Simulation summary

Within r2SCAN, harmonic, orthorhombic Hf2N2Po (Immm) is found to have a min. optical phonon freq. at Γ (DFT-r2SCAN, neg. if imag.) of 19 cm⁻¹, a max. phonon frequency at q = 0 (r2SCAN, without NAC) of 652 cm⁻¹, a lowest phonon frequency at cell-doubling wave vectors from r2SCAN (negative values denote imaginary modes) of -30 cm⁻¹, a phonon ω_min (r2SCAN, negative if imaginary, else 0) of -30 cm⁻¹ and a highest r2SCAN phonon frequency of 765 cm⁻¹.